Calculated properties

Crystal & Symmetry & System & Theory & Remark & Result \\
\hline
Sb$_{2}$Se$_{2}$Te & R$\bar{3}$m & (0001)-plane biaxial strain: +2%, cell clamped out of plane & PBE+D3(BJ) & - & strain energy E$_{s}$ 7.183 meV per atom; mean biaxial stress (tension positive) 2.035 GPa \\
In$_{2}$GaP$_{3}$ & P3m1 & +3.6% shear deformation between [1$\bar{1}$00] and [11$\bar{2}$0] & GGA-PBEsol & - & strain energy E$_{s}$ 3.789 meV per atom; shear stress σ$_{s}$ 1.427 GPa \\
scandium orthotantalate & I$\bar{4}$m2 & +3% [100] uniaxial strain, lateral dimensions fixed & r²SCAN & doubtful & strain energy E$_{s}$ 13.28 meV per atom \\
CaTiMoO$_{6}$ & P312 & under uniaxial strain of -1% in the [0001] direction & GGA-PBE & - & strain energy E$_{s}$ 0.354 meV per atom; tension-positive uniaxial stress -0.870 GPa \\
gallium monotelluride & - & two-dimensional structure, isotropic in-plane strain of +3% & GGA-PBE & - & strain energy E$_{s}$ 13.70 meV per atom; mean in-plane stress (σ$_{xx}$ + σ$_{yy}$)/2 (negative in compression) 1.883 N/m \\
MgZn3O4 & P3m1 & -2% biaxial strain in the (0001) plane & GGA-PBEsol & - & strain energy E$_{s}$ 6.714 meV per atom; mean biaxial stress (tension positive) -4.435 GPa \\
ordered ZnS$_{0.5}$Se$_{0.5}$ & P3m1 & ε$_{biax}$ = +1.5% in the (0001) plane & DFT-LDA & - & strain energy E$_{s}$ 3.896 meV per atom; mean biaxial stress (tension positive) 2.211 GPa \\
LuLaTe$_{6}$ & - & two-dimensional structure, isotropic in-plane strain of +1.2% & PET-OMAD-S (machine-learned potential) & - & strain energy E$_{s}$ 3.498 meV per atom; mean in-plane stress (σ$_{xx}$ + σ$_{yy}$)/2 (negative in compression) 1.944 N/m \\
HfWO$_{4}$ & P2$_{1}$ & +4.5% shear deformation between [100] and [010] & PET-OMat-S (machine-learned potential) & - & strain energy E$_{s}$ 9.908 meV per atom; shear stress σ$_{s}$ 6.074 GPa \\
MoCrO$_{6}$ & Amm2 & ε$_{biax}$ = +1.5% in the (001) plane & MACE-MPA-0 (machine-learned potential) & - & strain energy E$_{s}$ 2.247 meV per atom; mean biaxial stress (tension positive) 1.579 GPa \\
ordered AlAs$_{0.25}$P$_{0.75}$ & P$\bar{4}$3m & (111)-plane biaxial strain: +1.5%, cell clamped out of plane & GGA-PBE & - & strain energy E$_{s}$ 5.612 meV per atom; mean biaxial stress (tension positive) 2.758 GPa \\
BeLa$_{3}$PS$_{4}$ & P$\bar{4}$3m & (001)-plane biaxial strain: +2%, cell clamped out of plane & PET-OMAD-S (machine-learned potential) & - & strain energy E$_{s}$ 9.721 meV per atom; mean biaxial stress (tension positive) 2.996 GPa \\
ordered Sn$_{0.25}$Ge$_{0.75}$Te & R$\bar{3}$m & (10$\bar{1}$0)-plane biaxial strain: +2.4%, cell clamped out of plane & GGA-PBEsol & - & strain energy E$_{s}$ 11.92 meV per atom; mean biaxial stress (tension positive) 2.865 GPa \\
cobalt monoaluminide & Pmm2 & under uniaxial strain of -0.75% in the [001] direction & EAM (force field) & doubtful: it relaxed to a cell whose proportions differ from the given one's by over 8% & strain energy E$_{s}$ 0.229 meV per atom; tension-positive uniaxial stress -0.835 GPa \\
NiCuAl & P3m1 & ε$_{biax}$ = +1.2% in the (10$\bar{1}$0) plane & PET-OMAD-S (machine-learned potential) & - & strain energy E$_{s}$ 2.598 meV per atom; mean biaxial stress (tension positive) 2.843 GPa \\
Cs$_{6}$OBr$_{4}$ & R$\bar{3}$c & ε$_{biax}$ = -2.25% in the (10$\bar{1}$0) plane & GGA-PBEsol & - & strain energy E$_{s}$ 3.429 meV per atom; mean biaxial stress (tension positive) -0.573 GPa \\
ordered AlP$_{0.25}$As$_{0.75}$ & Pmm2 & ε$_{biax}$ = -1.6% in the (001) plane & r²SCAN & - & strain energy E$_{s}$ 4.662 meV per atom; mean biaxial stress (tension positive) -2.114 GPa \\
ordered Ba$_{0.25}$Ca$_{0.75}$O & C2/m & ε$_{biax}$ = -0.75% in the (010) plane & PBE+D3(BJ) & - & strain energy E$_{s}$ 1.034 meV per atom; mean biaxial stress (tension positive) -1.403 GPa \\
ZrAsBr & - & two-dimensional structure, in-plane uniaxial ε = +2.4%, ⊥ shortest lattice translation, other dimensions kept constant & DFT-LDA & - & strain energy E$_{s}$ 3.854 meV per atom; uniaxial membrane stress (negative in compression) 1.298 N/m \\
Sn$_{7}$Si$_{5}$ & P3m1 & ε$_{biax}$ = -1% in the (0001) plane & GGA-PBE & doubtful & strain energy E$_{s}$ 1.941 meV per atom \\
InGaAlAs$_{3}$ & Cm & under uniaxial strain of -0.5% in the [001] direction & SevenNet-l3i5 (machine-learned potential) & - & strain energy E$_{s}$ 0.104 meV per atom; tension-positive uniaxial stress -0.264 GPa \\
CuZnSe2 & R3m & +1% biaxial strain in the (0001) plane & PET-OMat-S (machine-learned potential) & - & strain energy E$_{s}$ 1.391 meV per atom; mean biaxial stress (tension positive) 0.999 GPa \\
ordered SrClBr$_{0.5}$I$_{0.5}$ & R3m & ε$_{biax}$ = +3.6% in the (0001) plane & GGA-PBEsol & - & strain energy E$_{s}$ 6.556 meV per atom; mean biaxial stress (tension positive) 0.830 GPa \\
Zr$_{4}$Mo$_{5}$Fe$_{3}$ & C2/m & under uniaxial strain of -1% in the [010] direction & EAM (force field) & - & strain energy E$_{s}$ 1.187 meV per atom; tension-positive uniaxial stress -2.340 GPa \\
sodium hydrogen fluoride & R$\bar{3}$m & under uniaxial strain of -2.4% in the [0001] direction & PBE+D3(BJ) & - & strain energy E$_{s}$ 1.554 meV per atom; tension-positive uniaxial stress -1.632 GPa \\
In$_{2}$Ga$_{3}$AlN$_{6}$ & Cm & ε$_{biax}$ = +1.5% in the (001) plane & SevenNet-l3i5 (machine-learned potential) & - & strain energy E$_{s}$ 4.686 meV per atom; mean biaxial stress (tension positive) 3.815 GPa \\
Ni$_{2}$PCl & P$\bar{4}$m2 & ε$_{biax}$ = +1% in the (001) plane & MACE-MPA-0 (machine-learned potential) & - & strain energy E$_{s}$ 0.728 meV per atom; mean biaxial stress (tension positive) 0.701 GPa \\
silver tetraiodobismuthate & Imma & +4.5% shear deformation between [100] and [001] & PET-OMAD-S+D3(BJ) (machine-learned potential) & - & strain energy E$_{s}$ 2.002 meV per atom; shear stress σ$_{s}$ 0.427 GPa \\
yttrium platinum bismuth & F$\bar{4}$3m & (111)-plane biaxial strain: -4.5%, cell clamped out of plane & DFT-LDA & - & strain energy E$_{s}$ 87.90 meV per atom; mean biaxial stress (tension positive) -14.53 GPa \\
InAl2As3 & C222 & +0.8% uniaxial strain along [010] & GGA-PBEsol & - & strain energy E$_{s}$ 0.289 meV per atom; tension-positive uniaxial stress 0.510 GPa \\
Sr$_{2}$TiRuO$_{6}$ & P4/mbm & ε$_{biax}$ = -1% in the (001) plane & SevenNet-l3i5 (machine-learned potential) & - & strain energy E$_{s}$ 2.074 meV per atom; mean biaxial stress (tension positive) -2.710 GPa \\
ordered HgS$_{0.5}$Se$_{0.5}$ & Cm & ε$_{biax}$ = +2.4% in the (001) plane & PET-OMAD-S (machine-learned potential) & - & strain energy E$_{s}$ 5.695 meV per atom; mean biaxial stress (tension positive) 1.391 GPa \\